Computed values

[MS1] tetragonal Ba₂GeO₆Ti in P4/mmm: formation energy = -2.77 eV/atom
[PBEsol] rhombohedral P₄SeY₅ in R3̄m: electronic density of states near the Fermi level (within about 0.2 eV) = 0.191 states/eV per atom